Compound; System; Theory; Remark; Log10 of the uptake rate on W(110) over that on Si3N4 (250 °C); Log10 of the uptake rate on W(110) over that on Si3N4 (400 °C)
bare W(110) versus amorphous Si3N4 with 4.3 NH2 and 4.3 NH per nm²; "initial uptake of MoOF4 after the inhibitor acetic acid (100 Pa; a layer with a one-molecule gap in each cell wherever it stays), precursor at 10 Pa"; transition-state theory on r2SCAN+rVV10 (no better than guessing on published processes); "this method missed its lab check on sticking probabilities; first steps on ideal surfaces, not a film's selectivity; one patch of a glass that a learned potential made; the slab has a lower form; this approach missed its lab check on selectivity; uptake on Si3N4 may be too low; uptake on W(110) is rough"; 2.5; 2.7